First-principles data

DFT (PBEsol) predicts that Al<sub>4</sub>Ga<sub>2</sub>SbAs<sub>5</sub> (R3) has a mean electron effective mass of 0.07 electron masses.
HISS gives CuAuZnGeS<sub>4</sub> (I-4) a volume of 19.8 Å³ per atom.
DFT (r2SCAN) gives Ca<sub>3</sub>CuAl<sub>3</sub>Ge<sub>2</sub> (P-62m) a formation energy of -0.53 eV per atom.
BEEF-vdW predicts that kesterite-type Cu<sub>2</sub>ZnGeTe<sub>4</sub> has a formation energy of -0.19 eV per atom.
DFT (PBEsol) predicts that YGaO<sub>3</sub> (R-3c) (remark: without LO-TO splitting) has a highest zone-center phonon frequency of 706 cm⁻¹.
DFT (PBEsol) gives BaMg2AgGe (I4mm) a formation energy of -0.39 eV per atom.
DFT (PBEsol) gives NbTi<sub>2</sub>C<sub>2</sub>N (Amm2) an elastic Debye temperature of 588.8 K.
DFT (PBEsol) predicts that W2RhNi (Pmm2) has a resistivity at 300 K of 13.3 μΩ cm.
hybrid DFT (HSE06) predicts that K2AuBr3Cl (Amm2) has a bulk modulus of 11 GPa.
r2SCAN+D3(BJ) predicts that MgZnPb2Br8 (C2/m) (-4.5% uniaxial strain along [010], other dimensions held) has an energy relative to the unstrained cell of 9.367 meV/atom and a uniaxial stress, positive in tension of -2.310 GPa.
PET-MAD-S 1.6 (machine-learned potential) predicts that ordered In<sub>0.5</sub>Ga<sub>0.5</sub>BAs<sub>2</sub> (Amm2) has a bulk modulus of 86 GPa.
DFT (PBEsol) predicts that Nb<sub>2</sub>Ni<sub>3</sub> (Immm) has a bulk modulus of 216 GPa.
BLYP gives Ti2AlN (R-3m) a formation energy of -1.09 eV per atom.
SevenNet-0 (machine-learned potential) gives CoSnCl<sub>4</sub>F<sub>2</sub> (P-1) an elastic Debye temperature of 250.8 K.
DFT (LDA) gives Sr3ZnMg3Si2 (P-62m) a calculated band gap of 0.00 eV.
DFT (PBEsol) gives NbMo<sub>2</sub>Si<sub>6</sub> (C222) (under biaxial strain of -1% in the (001) plane) (remark: without LO-TO splitting) a highest zone-center phonon frequency of 425 cm⁻¹.
r2SCAN+rVV10 predicts that Cr<sub>2</sub>RhAu<sub>5</sub> (I4/mmm) has a formation energy of -0.03 eV per atom.
CAM-B3LYP+SOC gives LuSbTe (I4/mmm) a volume of 27.7 Å³ per atom.
DFT (r2SCAN) predicts that Zr2SSe3 (P-3m1) (remark: doubtful: it includes the strain energy of another functional's geometry) has a formation energy of -1.64 eV per atom.
vdW-DF3-opt1 gives MoAu (Cmme) a density of states within about 0.2 eV of the Fermi level of 0.681 states/eV per atom and a mean Fermi velocity of 5.279 10⁵ m/s.
rMS-RPBEl gives CuAs (P-3m1) a formation energy of 0.11 eV per atom.
PBEsol+SOC predicts that MnIrCoPb (F-43m) (under an applied pressure of 12 GPa) has a density of states within about 0.2 eV of the Fermi level of 0.315 states/eV per atom, a largest spin moment on one atom of 3.413 μB and a largest orbital moment on one atom, in size of 0.056 μB.
DFT (r2SCAN) gives Ta2V3Re (R-3m) a formation energy of -0.33 eV per atom.
hybrid DFT (HSE06) predicts that ordered Ba<sub>0.5</sub>Sr<sub>0.5</sub>AgSb (P-3m1) has a calculated band gap of 0.49 eV.